First-principles data

AuSnF3 (gold tin fluoride) in #4
functional: r2SCAN+rVV10
net magnetic moment μ: 0.00 μ_B/atom

Th2HfZr3Se6S6 in P-1
functional: r2SCAN+rVV10
atomic volume: 24.7 Å3/atom

Cu2Co3O5 (copper cobalt oxide) in #156
functional: r2SCAN+U
bulk modulus B: 173 GPa

Co3Se4 (cobalt selenide) in #162
functional: r2SCAN
shear modulus: 49 GPa
E-modulus: 122 GPa

OsSb2O7 in #2
functional: r2SCAN+rVV10
largest local moment: 0.73 μB
saturation magnetization: 0.00 T
unsigned degree of spin polarisation at E_F: 0.00 %
energy change from FM to the most stable non-FM ordering: -27 meV per magnetic atom

FeScGaAlN4 in #4
functional: r2SCAN
largest local moment: 3.50 μB
saturation magnetization: 0.00 T
energy change from FM to the most stable non-FM ordering: -215 meV per magnetic atom

Li2V2P6O18·14H2O in #1
functional: r2SCAN+U
atomic volume: 9.2 Å3/atom

Ba2SrGe2 (barium strontium germanide) in #62
functional: r2SCAN
theoretical density: 5.00 g/cm³
signed distance to the hull of all other phases (positive above): 85 meV atom⁻¹
cohesive energy per atom: 3.33 eV atom⁻¹
total density of states (TDOS) at E_F: 0.11 per eV per atom

LaWO5 (lanthanum tungsten oxide) in #65
functional: r2SCAN+rVV10
atomic volume: 12.6 Å3/atom

YZr2NbFe8 in P-4m2
functional: r2SCAN+rVV10
atomic volume: 14.8 Å3/atom

Ca2Pd2Te (calcium palladium telluride) in #166
functional: r2SCAN
shear modulus: 25 GPa
E-modulus: 65 GPa

Pd3Ge2O5 in C2/m
functional: r2SCAN
remark: the magnetic order is undecided
largest local moment: 0.30 μB
saturation magnetization: 0.05 T
unsigned degree of spin polarisation at E_F: 13 %

Ti6Mn9Ga2Si (titanium manganese gallium silicide) in #166
functional: r2SCAN
formation energy: -0.27 eV atom⁻¹

TlCd5O(OH)6F5 in Pm
functional: HSE06
computed smallest direct band-gap energy E_g,dir: 2.42 eV
computed energy gap including spin-orbit interaction: 2.43 eV

Ru2WO6 in P21/c
functional: r2SCAN
atomic volume: 10.7 Å3/atom

W2Fe21B6 (tungsten iron boride) in #225
functional: r2SCAN
largest local moment: 3.11 μB
saturation magnetization: 1.78 T
unsigned degree of spin polarisation at E_F: 2 %
energy change from FM to the most stable non-FM ordering: 49 meV per magnetic atom